DD-PBE0 on r²SCAN geometries predicts that amorphous Ta<sub>3</sub>N<sub>5</sub> with one added In atom (E<sub>F</sub> at midgap) (remark: not checked against measurements; a learned potential made the glass) has an energetically favoured charge state of 3 e.
HSE06 on r²SCAN geometries predicts that an In atom (bonded to 6 O; 2.59 Å from the defect) at an O vacancy holding two H (charge +2; as one H on metal and a hydroxyl; the missing O was bonded to 2 In and 2 Zn; nearest metals Zn at 1.9 Å, In at 2.1 Å, Zn at 2.6 Å, In at 3.0 Å and In at 3.6 Å) in amorphous oxide of In and Zn in the atomic ratio 1:1 (remark: such values missed their lab check, which had only other elements; a learned potential made the glass) has a C_Q (e²qQ/h) of ¹¹⁵In of -231 MHz.